Computed values

Task: estimate the r²SCAN+D3(BJ) result for TiAl2 [Cmmm].
Answer: electronic density of states near the Fermi level (within about 0.4 eV) 0.447 states/eV per atom

Task: estimate the TM result for the lanthanum zirconium arsenide LaZrAs [P4/nmm, no. 129].
Answer: electronic density of states near the Fermi level (within about 0.4 eV) 0.882 states/eV per atom

Task: estimate the vdW-DF3-opt1 result for the strontium gold silicide SrAuSi [P3m1, no. 156].
Answer: electronic density of states near the Fermi level (within about 0.4 eV) 0.561 states/eV per atom

Q: What does r2SCAN give for TiTaCo2Al4 intermetallic [P4mm, no. 99]?
A: The electronic density of states near the Fermi level (within about 0.4 eV) is 0.618 states/eV per atom.

Q: What does PBEsol give for Li on the Ni site (LiNi) (site 1 of 2) in Ni3Au intermetallic [I4/mmm, no. 139] (16.7% Li doping)?
A: The electronic density of states near the Fermi level (within about 0.4 eV) is 1.412 states/eV per atom, the degree of spin polarisation around E_F is -39.14 %, the net spin magnetization integrated over the cell is 1.948 μB and the largest on-site spin moment is 0.421 μB.

Q: What does PBEsol give for the lanthanum palladium phosphide La2Pd5P2 [P4/mmm, no. 123]?
A: The electronic density of states near the Fermi level (within about 0.4 eV) is 0.307 states/eV per atom.

Task: estimate the PBEsol result for a neutral Cu-on-Ag antisite in AuAgCuIn [P3m1] (36-atom cell).
Answer: electronic density of states near the Fermi level (within about 0.4 eV) 0.287 states/eV per atom

Q: What does r2SCAN give for the francium rubidium oxide FrRbO4 [C2/m, no. 12]?
A: The electronic density of states near the Fermi level (within about 0.4 eV) is 1.384 states/eV per atom.

Task: estimate the r²SCAN+SOC result for V substituting for Ti in ZrTiFe2 [P4/mmm] (1 in 8).
Answer: electronic density of states near the Fermi level (within about 0.4 eV) 0.669 states/eV per atom

Q: What does LDA give for Nb3Br8 [P-3m1]?
A: The electronic density of states near the Fermi level (within about 0.4 eV) is 0.255 states/eV per atom.

Q: What does PBEsol give for a neutral Ca antisite on the Ba site (CaBa) (site 1 of 3) in Ba3Ca intermetallic [C2/m, no. 12] (32-atom supercell)?
A: The electronic density of states near the Fermi level (within about 0.4 eV) is 1.742 states/eV per atom.

Task: estimate the PBEsol result for S on the Se site (SSe) in NiAs-type TiSe (1 of 18 replaced).
Answer: electronic density of states near the Fermi level (within about 0.4 eV) 0.609 states/eV per atom

Task: estimate the HISS result for Sr8PtBi5 [I-4].
Answer: electronic density of states near the Fermi level (within about 0.4 eV) 0.471 states/eV per atom

Q: What does HSE06 give for a neutral C interstitial in Au8In [C2/m] (27-atom cell)?
A: The electronic density of states near the Fermi level (within about 0.4 eV) is 0.232 states/eV per atom.

Task: estimate the HISS result for Rh substituting for Co (next to 6 Co, 3 Cu and 3 Ni) in Co4NiCu [R3] (1 in 16) (remark: doubtful: the cell isn't fully relaxed).
Answer: electronic density of states near the Fermi level (within about 0.4 eV) 0.262 states/eV per atom, degree of spin polarisation around E_F -21.15 %, net spin magnetization integrated over the cell 33.98 μB and largest on-site spin moment 2.029 μB

Task: estimate the vdW-DF result for Sc2NiGa [P4/mmm].
Answer: electronic density of states near the Fermi level (within about 0.4 eV) 0.658 states/eV per atom

Task: estimate the v2-sregTM result for neutral interstitial B (B(i)) in nickel aluminum oxide Ni2AlO4 [I4_1/amd, no. 141] (28-atom supercell).
Answer: electronic density of states near the Fermi level (within about 0.4 eV) 0.265 states/eV per atom, degree of spin polarisation around E_F 57.42 %, net spin magnetization integrated over the cell 15 μB and largest on-site spin moment 1.603 μB

Q: What does r²SCAN+SOC give for Pd2AgSn4 intermetallic [R-3m, no. 166]?
A: The electronic density of states near the Fermi level (within about 0.4 eV) is 0.365 states/eV per atom.

Task: estimate the vdW-DF3-opt2 result for the niobium telluride Nb5Te4 [I4/m, no. 87].
Answer: electronic density of states near the Fermi level (within about 0.4 eV) 0.658 states/eV per atom

Task: estimate the r²SCAN+SOC result for Te on the Bi site (TeBi) (8-fold site) in ruthenium bismuth oxide RuBi2O6 [C2/m, no. 12] (1 of 8 replaced).
Answer: electronic density of states near the Fermi level (within about 0.4 eV) 0.324 states/eV per atom

Task: estimate the N12 result for Mn on the Sc site (MnSc) in ScNiZn4 intermetallic [Pmma, no. 51] (1 of 4 replaced).
Answer: electronic density of states near the Fermi level (within about 0.4 eV) 0.504 states/eV per atom, degree of spin polarisation around E_F -7.26 %, net spin magnetization integrated over the cell 3.37 μB and largest on-site spin moment 3.511 μB

Task: estimate the r2SCAN result for Ti on the vanadium site (Ti(V)) (site 3 of 3) in vanadium tungsten nitride VWN2 [P3m1, no. 156] (1 of 12 replaced).
Answer: electronic density of states near the Fermi level (within about 0.4 eV) 0.402 states/eV per atom

Task: estimate the LDA result for Pb on the In site (PbIn) (site 2 of 3) in Pt3In2 intermetallic [P6_3/mmc, no. 194] (1 of 16 replaced).
Answer: electronic density of states near the Fermi level (within about 0.4 eV) 0.235 states/eV per atom

Task: estimate the SG4 result for Pt substituting for Ag in Pd5Au4Ag2 [P-1] (1 in 6).
Answer: electronic density of states near the Fermi level (within about 0.4 eV) 0.878 states/eV per atom

Q: What does HSEsol give for a neutral Se vacancy defect (VSe) in a sheet of niobium selenide Nb3Se2 (45-atom supercell)?
A: The electronic density of states near the Fermi level (within about 0.4 eV) is 0.353 states/eV per atom.

Task: estimate the PBEsol result for Br substituting for B in YB6 [Pm-3m] (1 in 24).
Answer: electronic density of states near the Fermi level (within about 0.4 eV) 0.123 states/eV per atom

Task: estimate the r2SCAN result for CsRbNbCl4Br2 [I-4m2, no. 119].
Answer: electronic density of states near the Fermi level (within about 0.4 eV) 0.818 states/eV per atom, Hill shear modulus 6.98 GPa, VRH-averaged elastic modulus E 17.83 GPa, E_mix (ref. Rb2NbCl4Br2 and Cs2NbCl4Br2, both I4/mmm) 2.482 meV/atom, Hill-averaged Poisson ratio 0.277 and polycrystalline P-wave velocity 2.503 km/s

Q: What does PBEsol give for Cd substituting for W in W [Im-3m] (1 in 32)?
A: The electronic density of states near the Fermi level (within about 0.4 eV) is 0.470 states/eV per atom.

Q: What does r²SCAN+SOC give for Mg3Au4Sn intermetallic [Im-3m, no. 229]?
A: The electronic density of states near the Fermi level (within about 0.4 eV) is 0.267 states/eV per atom.

Q: What does BEEF-vdW give for O on the N site (ON) (site 4 of 7) in hafnium zirconium titanium nitride HfZr2Ti4N7 [R3m, no. 160] (14.3% O doping)?
A: The electronic density of states near the Fermi level (within about 0.4 eV) is 0.435 states/eV per atom.

Task: estimate the HSE06 result for the barium niobium titanium oxide Ba3Nb2TiO9 [P-3m1, no. 164].
Answer: electronic density of states near the Fermi level (within about 0.4 eV) 0.215 states/eV per atom

Task: estimate the r²SCAN+SOC result for Hf on the Ta site (HfTa) in TaW7 intermetallic [Pm-3, no. 200] (1 of 8 replaced) (remark: doubtful).
Answer: electronic density of states near the Fermi level (within about 0.4 eV) 0.489 states/eV per atom